## diamond cubic Si in Fd-3m, cobalt interstitial adjacent to a substitutional carbon impurity, charge 0, spin 1/2, about C2v symmetry, nucleus: Si with 1 C at 1.99 Å, 1 Co at 2.37 Å and 3 Si at 2.44 to 2.46 Å, 2.37 Å from the atom with the most spin, mean of 2 alike
DD-PBE0 on HSE06 geometries results
remark: the isotropic part lacks core polarization
Si-29 contact hyperfine constant: 3.57 MHz
axial component b of the ²⁹Si hyperfine tensor (A∥ = a + 2b): -5.31 MHz